Simulation summary

*CH4 → *CH3 + *H on the Ni/Si-terminated NiSi(111) facet / harmonic transition-state theory on rev-vdW-DF2 (remark: this method missed its lab check on barriers) / log₁₀ of the forward rate constant k_f (s⁻¹) at 200 °C -1.1 / log₁₀ of the forward rate constant k_f (s⁻¹) at 300 °C 0.9 / log₁₀ of the forward rate constant k_f (s⁻¹) at 400 °C 2.3 / common logarithm of the rate constant of the back reaction in s⁻¹ per site, at 300 °C and unit coverages -5.1 / log10 of the fraction of gas-phase collisions with the surface that lead to reaction at 300 °C -10.4
BH2OC(CH3)(CHC(CH3)(O))(a) → BHOC(CH3)(CHC(CH3)(O))(a) + H(a) on ruthenium(10-11) / harmonic transition-state theory on rev-vdW-DF2 (remark: this method missed its lab check on barriers; further bonds break past the saddle) / log₁₀ of the forward rate constant k_f (s⁻¹) at 200 °C 13.0 / log₁₀ of the forward rate constant k_f (s⁻¹) at 300 °C 13.1 / log₁₀ of the forward rate constant k_f (s⁻¹) at 400 °C 13.1 / common logarithm of the rate constant of the back reaction in s⁻¹ per site, at 300 °C and unit coverages 9.6 / log10 of the fraction of gas-phase collisions with the surface that lead to reaction at 300 °C 0.0
the reaction cyclo[CCH2CH2CHCHCH2CH2CH]* + O* → cyclo[CCH2CH2CHCCH2CH2CH]* + OH* on Ir(111) / harmonic transition-state theory on optB88-vdW//rev-vdW-DF2 (remark: the same calculation in rev-vdW-DF2 missed its lab check on barriers) / log₁₀(k_1/s⁻¹), forward step, per site with θ = 1 for each adsorbed reactant, T = 200 °C 1.4 / log₁₀(k_1/s⁻¹), forward step, per site with θ = 1 for each adsorbed reactant, T = 300 °C 3.5 / log₁₀(k_1/s⁻¹), forward step, per site with θ = 1 for each adsorbed reactant, T = 400 °C 4.9 / common logarithm of the rate constant of the back reaction in s⁻¹ per site, at 300 °C and unit coverages 1.9
reaction Rh(C2H4)(Cp)* → Rh(C2H4)* + (Cp)* on Al/Rh-terminated RhAl(110) / harmonic transition-state theory on optB88-vdW//rev-vdW-DF2 (remark: the same calculation in rev-vdW-DF2 missed its lab check on barriers) / log₁₀ of the forward rate constant k_f (s⁻¹) at 200 °C 10.9 / log₁₀ of the forward rate constant k_f (s⁻¹) at 300 °C 11.4 / log₁₀ of the forward rate constant k_f (s⁻¹) at 400 °C 11.8 / common logarithm of the rate constant of the back reaction in s⁻¹ per site, at 300 °C and unit coverages 10.3
*CH2OH → *CHOH + *H on the Al/Co-terminated CoAl(110) facet / harmonic transition-state theory on r2SCAN+rVV10//rev-vdW-DF2 (remark: the same calculation in rev-vdW-DF2 missed its lab check on barriers; the slab's lower magnetic state isn't used) / log₁₀ of the forward rate constant k_f (s⁻¹) at 200 °C 12.0 / log₁₀ of the forward rate constant k_f (s⁻¹) at 300 °C 12.2 / log₁₀ of the forward rate constant k_f (s⁻¹) at 400 °C 12.4 / common logarithm of the rate constant of the back reaction in s⁻¹ per site, at 300 °C and unit coverages 8.4
the reaction BH2Cl* → BHCl* + H* on Ni(111) / harmonic transition-state theory on optB88-vdW//rev-vdW-DF2 (remark: the same calculation in rev-vdW-DF2 missed its lab check on barriers) / log₁₀ of the forward rate constant k_f (s⁻¹) at 200 °C 12.2 / log₁₀ of the forward rate constant k_f (s⁻¹) at 300 °C 12.5 / log₁₀ of the forward rate constant k_f (s⁻¹) at 400 °C 12.7 / common logarithm of the rate constant of the back reaction in s⁻¹ per site, at 300 °C and unit coverages 9.3 / log10 of the fraction of gas-phase collisions with the surface that lead to reaction at 300 °C 0.0
*CCOH → *CCO + *H over Cu(111) / harmonic transition-state theory on RPBE//rev-vdW-DF2 / log₁₀ of the forward rate constant k_f (s⁻¹) at 200 °C 7.7 / log₁₀ of the forward rate constant k_f (s⁻¹) at 300 °C 8.6 / log₁₀ of the forward rate constant k_f (s⁻¹) at 400 °C 9.3 / common logarithm of the rate constant of the back reaction in s⁻¹ per site, at 300 °C and unit coverages -2.2
the reaction MoO2Cl* → MoOCl* + O* on Mo(321) / harmonic transition-state theory on r2SCAN+rVV10//rev-vdW-DF2 (remark: the same calculation in rev-vdW-DF2 missed its lab check on barriers) / log₁₀ of the forward rate constant k_f (s⁻¹) at 200 °C 8.7 / log₁₀ of the forward rate constant k_f (s⁻¹) at 300 °C 9.4 / log₁₀ of the forward rate constant k_f (s⁻¹) at 400 °C 9.9 / common logarithm of the rate constant of the back reaction in s⁻¹ per site, at 300 °C and unit coverages 5.2
dissociation of adsorbed SiCl2N(CH3)2 into adsorbed SiClN(CH3)2 and Cl on Si/Ti-terminated C54 TiSi2(131) (a < b < c setting) / harmonic transition-state theory on optB88-vdW//rev-vdW-DF2 (remark: the same calculation in rev-vdW-DF2 missed its lab check on barriers; a reactant or product has no intact minimum) / log₁₀ of the forward rate constant k_f (s⁻¹) at 200 °C 12.6 / log₁₀ of the forward rate constant k_f (s⁻¹) at 300 °C 12.6 / log₁₀ of the forward rate constant k_f (s⁻¹) at 400 °C 12.7
reaction TiCp(NH)Cl2* → TiCpCl2* + NH* on N/Ti-terminated TiN(100) / harmonic transition-state theory on rev-vdW-DF2 (remark: this method missed its lab check on barriers; a lower path, on which other bonds change too, may exist; a much lower path may exist) / log₁₀ of the forward rate constant k_f (s⁻¹) at 200 °C -8.0 / log₁₀ of the forward rate constant k_f (s⁻¹) at 300 °C -4.6 / log₁₀ of the forward rate constant k_f (s⁻¹) at 400 °C -2.2 / common logarithm of the rate constant of the back reaction in s⁻¹ per site, at 300 °C and unit coverages 1.1
reaction Co(CH3CH(CH2)NC(CH3)NCH(CH3)CH3)* → Co* + CH3CH(CH2)NC(CH3)NCH(CH3)CH3* on Co/Si-terminated CoSi(100) / harmonic transition-state theory on RPBE//rev-vdW-DF2 (remark: DFT didn't follow the whole path) / log₁₀ of the forward rate constant k_f (s⁻¹) at 200 °C 0.9 / log₁₀ of the forward rate constant k_f (s⁻¹) at 300 °C 2.9 / log₁₀ of the forward rate constant k_f (s⁻¹) at 400 °C 4.3 / common logarithm of the rate constant of the back reaction in s⁻¹ per site, at 300 °C and unit coverages 5.5
*CHNH2 → *CNH2 + *H on the Hf/N-terminated HfN(100) facet / harmonic transition-state theory on rev-vdW-DF2 (remark: this method missed its lab check on barriers; the program warned about an electronic state) / log₁₀ of the forward rate constant k_f (s⁻¹) at 200 °C 1.8 / log₁₀ of the forward rate constant k_f (s⁻¹) at 300 °C 3.7 / log₁₀ of the forward rate constant k_f (s⁻¹) at 400 °C 5.1 / common logarithm of the rate constant of the back reaction in s⁻¹ per site, at 300 °C and unit coverages 6.2
CH3CH(CH)CH3* -> CH3CH(C)CH3* + H* on γ-TiAl(110) with Al termination / harmonic transition-state theory on rev-vdW-DF2 (remark: this method missed its lab check on barriers) / log₁₀ of the forward rate constant k_f (s⁻¹) at 200 °C 10.3 / log₁₀ of the forward rate constant k_f (s⁻¹) at 300 °C 10.8 / log₁₀ of the forward rate constant k_f (s⁻¹) at 400 °C 11.2 / common logarithm of the rate constant of the back reaction in s⁻¹ per site, at 300 °C and unit coverages 6.1
surface reaction CH3NC_ads → CH3N_ads + C_ads at the Al-terminated (100) surface of RuAl / harmonic transition-state theory on RPBE//rev-vdW-DF2 / log₁₀ of the forward rate constant k_f (s⁻¹) at 200 °C 0.0 / log₁₀ of the forward rate constant k_f (s⁻¹) at 300 °C 2.3 / log₁₀ of the forward rate constant k_f (s⁻¹) at 400 °C 4.0 / common logarithm of the rate constant of the back reaction in s⁻¹ per site, at 300 °C and unit coverages 5.8
reaction MoH2Cp2* + H* → MoH2(Cp)* + CpH* on Mo/N-terminated β-Mo2N(001) / harmonic transition-state theory on RPBE//rev-vdW-DF2 (remark: the saddle is only one stage's, and another may be higher; DFT didn't follow the whole path) / log₁₀(k_1/s⁻¹), forward step, per site with θ = 1 for each adsorbed reactant, T = 200 °C -2.4 / log₁₀(k_1/s⁻¹), forward step, per site with θ = 1 for each adsorbed reactant, T = 300 °C 0.3 / log₁₀(k_1/s⁻¹), forward step, per site with θ = 1 for each adsorbed reactant, T = 400 °C 2.3 / common logarithm of the rate constant of the back reaction in s⁻¹ per site, at 300 °C and unit coverages -4.7
RuO(OH)* → RuO2* + H* step on ruthenium/silicon-terminated CsCl-type RuSi(110) / harmonic transition-state theory on optB88-vdW//rev-vdW-DF2 (remark: the same calculation in rev-vdW-DF2 missed its lab check on barriers) / log₁₀ of the forward rate constant k_f (s⁻¹) at 200 °C 2.9 / log₁₀ of the forward rate constant k_f (s⁻¹) at 300 °C 4.7 / log₁₀ of the forward rate constant k_f (s⁻¹) at 400 °C 5.9
reaction CH2N* → CH2* + N* on Si-terminated ZrSi2(021) (axes c < a < b) / harmonic transition-state theory on r2SCAN+rVV10//rev-vdW-DF2 (remark: the same calculation in rev-vdW-DF2 missed its lab check on barriers) / log₁₀ of the forward rate constant k_f (s⁻¹) at 200 °C 4.8 / log₁₀ of the forward rate constant k_f (s⁻¹) at 300 °C 6.2 / log₁₀ of the forward rate constant k_f (s⁻¹) at 400 °C 7.3 / common logarithm of the rate constant of the back reaction in s⁻¹ per site, at 300 °C and unit coverages -0.5
reaction TiCpCl3* + SiI3* → TiCpCl2* + SiClI3* on Si-terminated TiSi(210) (axes b < c < a) / harmonic transition-state theory on optB88-vdW//rev-vdW-DF2 (remark: the same calculation in rev-vdW-DF2 missed its lab check on barriers; an adsorbate has partly split; a lower path, on which other bonds change too, may exist; a much lower path may exist; further bonds break past the saddle) / log₁₀(k_1/s⁻¹), forward step, per site with θ = 1 for each adsorbed reactant, T = 200 °C -0.9 / log₁₀(k_1/s⁻¹), forward step, per site with θ = 1 for each adsorbed reactant, T = 300 °C 1.3 / log₁₀(k_1/s⁻¹), forward step, per site with θ = 1 for each adsorbed reactant, T = 400 °C 2.9 / common logarithm of the rate constant of the back reaction in s⁻¹ per site, at 300 °C and unit coverages 3.2
the reaction SiCl2CH2CHCH2* → CH2CHCH2* + SiCl2* on Si-terminated IrSi(011) (axes b < a < c) / harmonic transition-state theory on optB88-vdW//rev-vdW-DF2 (remark: the same calculation in rev-vdW-DF2 missed its lab check on barriers) / log₁₀ of the forward rate constant k_f (s⁻¹) at 200 °C 5.9 / log₁₀ of the forward rate constant k_f (s⁻¹) at 300 °C 7.3 / log₁₀ of the forward rate constant k_f (s⁻¹) at 400 °C 8.2 / common logarithm of the rate constant of the back reaction in s⁻¹ per site, at 300 °C and unit coverages 4.9
reaction Rh(EtCp)* + O* → Rh* + cyclo[C(CH2CH3)(O)CHCHCHCH]* on Rh(211) / harmonic transition-state theory on rev-vdW-DF2 (remark: this method missed its lab check on barriers; the saddle is only one stage's, and another may be higher; DFT didn't follow the whole path) / log₁₀(k_1/s⁻¹), forward step, per site with θ = 1 for each adsorbed reactant, T = 200 °C -9.5 / log₁₀(k_1/s⁻¹), forward step, per site with θ = 1 for each adsorbed reactant, T = 300 °C -5.7 / log₁₀(k_1/s⁻¹), forward step, per site with θ = 1 for each adsorbed reactant, T = 400 °C -3.0 / common logarithm of the rate constant of the back reaction in s⁻¹ per site, at 300 °C and unit coverages 5.0
reaction cyclo[CH(SiH2)CHCHCHCH]* → (Cp)* + SiH2* on Sc/Si-terminated ScSi(010) (axes c < a < b) / harmonic transition-state theory on r2SCAN+rVV10//rev-vdW-DF2 (remark: the same calculation in rev-vdW-DF2 missed its lab check on barriers; the program warned about an electronic state) / log₁₀ of the forward rate constant k_f (s⁻¹) at 200 °C 9.6 / log₁₀ of the forward rate constant k_f (s⁻¹) at 300 °C 10.2 / log₁₀ of the forward rate constant k_f (s⁻¹) at 400 °C 10.6 / common logarithm of the rate constant of the back reaction in s⁻¹ per site, at 300 °C and unit coverages 1.6
MoOI4_ads → MoOI3_ads + I_ads on silicon-terminated tetragonal MoSi2(112) / harmonic transition-state theory on optB88-vdW//rev-vdW-DF2 (remark: the same calculation in rev-vdW-DF2 missed its lab check on barriers; the surface itself rearranges) / log₁₀ of the forward rate constant k_f (s⁻¹) at 200 °C 10.6 / log₁₀ of the forward rate constant k_f (s⁻¹) at 300 °C 10.9 / log₁₀ of the forward rate constant k_f (s⁻¹) at 400 °C 11.1
*CH3N(CH2)CH3 → *CH3N(CH2)CH2 + *H on the Al/Ir-terminated IrAl(110) facet / harmonic transition-state theory on RPBE//rev-vdW-DF2 / log₁₀ of the forward rate constant k_f (s⁻¹) at 200 °C 6.6 / log₁₀ of the forward rate constant k_f (s⁻¹) at 300 °C 7.7 / log₁₀ of the forward rate constant k_f (s⁻¹) at 400 °C 8.4 / common logarithm of the rate constant of the back reaction in s⁻¹ per site, at 300 °C and unit coverages 3.6
elementary step SiN(CH3)2* + H* → HN(CH3)2* + Si* on NiSi2(111) with Si termination / harmonic transition-state theory on rev-vdW-DF2 (remark: this method missed its lab check on barriers; the saddle is only one stage's, and another may be higher; DFT didn't follow the whole path) / log₁₀(k_1/s⁻¹), forward step, per site with θ = 1 for each adsorbed reactant, T = 200 °C 4.3 / log₁₀(k_1/s⁻¹), forward step, per site with θ = 1 for each adsorbed reactant, T = 300 °C 6.0 / log₁₀(k_1/s⁻¹), forward step, per site with θ = 1 for each adsorbed reactant, T = 400 °C 7.2 / common logarithm of the rate constant of the back reaction in s⁻¹ per site, at 300 °C and unit coverages 6.7
the reaction BBr* → B* + Br* on W(110) / harmonic transition-state theory on rev-vdW-DF2 (remark: this method missed its lab check on barriers) / log₁₀ of the forward rate constant k_f (s⁻¹) at 200 °C 10.1 / log₁₀ of the forward rate constant k_f (s⁻¹) at 300 °C 10.4 / log₁₀ of the forward rate constant k_f (s⁻¹) at 400 °C 10.7 / common logarithm of the rate constant of the back reaction in s⁻¹ per site, at 300 °C and unit coverages 4.3
the reaction CH2N* → CH2* + N* on N-terminated ε-TaN(10-11) / harmonic transition-state theory on r2SCAN+rVV10//rev-vdW-DF2 (remark: the same calculation in rev-vdW-DF2 missed its lab check on barriers) / log₁₀ of the forward rate constant k_f (s⁻¹) at 200 °C -4.2 / log₁₀ of the forward rate constant k_f (s⁻¹) at 300 °C -1.1 / log₁₀ of the forward rate constant k_f (s⁻¹) at 400 °C 1.1 / common logarithm of the rate constant of the back reaction in s⁻¹ per site, at 300 °C and unit coverages -5.6
CH3C(CH3)NH* → CH3C(CH3)N* + H* on the Si-terminated Mo3Si(110) surface / harmonic transition-state theory on r2SCAN+rVV10//rev-vdW-DF2 (remark: the same calculation in rev-vdW-DF2 missed its lab check on barriers) / log₁₀ of the forward rate constant k_f (s⁻¹) at 200 °C 4.1 / log₁₀ of the forward rate constant k_f (s⁻¹) at 300 °C 6.0 / log₁₀ of the forward rate constant k_f (s⁻¹) at 400 °C 7.4 / common logarithm of the rate constant of the back reaction in s⁻¹ per site, at 300 °C and unit coverages 3.2 / log10 of the fraction of gas-phase collisions with the surface that lead to reaction at 300 °C -0.7
CH3C(CH)NH* → CH3C(CH)N* + H* on the Si-terminated CoSi2(111) surface / harmonic transition-state theory on rev-vdW-DF2 (remark: this method missed its lab check on barriers) / log₁₀ of the forward rate constant k_f (s⁻¹) at 200 °C 2.0 / log₁₀ of the forward rate constant k_f (s⁻¹) at 300 °C 3.9 / log₁₀ of the forward rate constant k_f (s⁻¹) at 400 °C 5.3 / common logarithm of the rate constant of the back reaction in s⁻¹ per site, at 300 °C and unit coverages 5.6
the reaction H2O* + Cl* → HCl* + OH* on Ni-terminated δ-Ni2Si(100) (axes b < a < c) / harmonic transition-state theory on RPBE//rev-vdW-DF2 (remark: a lower minimum lies just before the saddle) / log₁₀(k_1/s⁻¹), forward step, per site with θ = 1 for each adsorbed reactant, T = 200 °C 4.3 / log₁₀(k_1/s⁻¹), forward step, per site with θ = 1 for each adsorbed reactant, T = 300 °C 5.5 / log₁₀(k_1/s⁻¹), forward step, per site with θ = 1 for each adsorbed reactant, T = 400 °C 6.4
Pt(CO)2* → Pt(CO)* + CO* on Si-terminated PtSi(011) (lattice parameters b < a < c) / harmonic transition-state theory on optB88-vdW//rev-vdW-DF2 (remark: the same calculation in rev-vdW-DF2 missed its lab check on barriers) / log₁₀ of the forward rate constant k_f (s⁻¹) at 200 °C 6.0 / log₁₀ of the forward rate constant k_f (s⁻¹) at 300 °C 7.1 / log₁₀ of the forward rate constant k_f (s⁻¹) at 400 °C 7.9 / common logarithm of the rate constant of the back reaction in s⁻¹ per site, at 300 °C and unit coverages 9.6
the reaction AlI2* → AlI* + I* on Al/Sc-terminated Al3Sc(111) / harmonic transition-state theory on RPBE//rev-vdW-DF2 / log₁₀ of the forward rate constant k_f (s⁻¹) at 200 °C 13.0 / log₁₀ of the forward rate constant k_f (s⁻¹) at 300 °C 13.0 / log₁₀ of the forward rate constant k_f (s⁻¹) at 400 °C 12.9 / common logarithm of the rate constant of the back reaction in s⁻¹ per site, at 300 °C and unit coverages 9.8